DFT results

compound, symmetry, functional, remark, result, lab value
BiInPd₃Se₂, #166, r²SCAN, -, crystal density 9.22 g/cm3; E_coh per atom 3.54 eV atom⁻¹; N(E_F) 0.473 per eV per atom, -
Mg₂Ho₃P₄, #166, r²SCAN, 4f moments left out, magnetic moment per atom 0.00 μB/atom, -
NiTe, #216, r2SCAN+rVV10, -, "spectral width of the transparent region above the lowest plasmon frequency 0.00 eV; hyperbolic bandwidth 0.00 eV; CIELAB chroma 5; color coordinate L* 84; a* (+ red, − green) -2; b* 4", -
PaBO₄, #141, r²SCAN, -, E_form -3.29 eV atom⁻¹, -
alpha-GeSe, -, r²SCAN, -, DOS effective mass of electrons m_de 0.73 m_0; effective electron mass m_n* in the direction of lowest mass 0.08 m_0; heaviest principal electron mass 2.22 m_0; energy separation to the next conduction band at the CBM 2.15 eV; valence-band DOS effective mass 0.71 m_0; lowest hole effective mass in any crystal direction 0.28 m_0, -
Th3RuAl3Si2, P-62m, r²SCAN, -, ρ(300 K) for 8 nm × 8 nm wire from r2SCAN 69.0 μΩ·cm, -
WOSBr, #5, r2SCAN+rVV10, -, stabilisation energy of the polar phase relative to the non-polar reference 2.0 meV/atom; energy barrier for polarization reversal 2.0 meV/atom, -
Hf₂CAs, #194, "phonons alone in PBEsol, at 300 K", -, electronic mean free path ℓ at T = 300 K 3.6 nm, -
TaYC₂, #166, r²SCAN, -, ρ(300 K) for 8 nm × 8 nm wire from r2SCAN 66.0 μΩ·cm, -
Pd₂LuCa, #225, GGA-PBEsol, -, magnetic moment per atom 0.00 μB/atom, -
MgGa2, Cmcm, r²SCAN, -, E_form -0.05 eV atom⁻¹, MgGa2 (phase not stated): formation enthalpy = -34.2 kJ/mol (referred to solid Mg and solid Ga)
Ta₂Se, #129, r²SCAN, -, crystal density 12.50 g/cm3; energy relative to competing phases 6 meV/atom; E_coh per atom 6.67 eV atom⁻¹; N(E_F) 0.68 per eV per atom, -